Compound & System & Theory & Remark & Initial-state O 1s binding-energy shift (relative to its element's mean in the defect-free film) [eV] & Initial-state O 1s binding-energy shift (relative to the same atom without the defect) [eV] \\
\hline
a-InGaZnO$_{4}$ obtained at a quenching rate of 270 K ps⁻¹ & O atom (bonded to 1 In, 1 Ga and 2 Zn; 3.02 Å from the defect) at interstitial H (charge +1; as a hydroxyl; nearest metals Zn at 2.5 Å, Zn at 2.5 Å, In at 2.7 Å, Ga at 3.0 Å and Ga at 3.0 Å) & DFT (r2SCAN) & not checked against measurements; a learned potential made the glass; without the cell's charged background, about 0.2 eV higher per unit of positive charge; with the core hole its sign may differ & 0.18 & 0.13 \\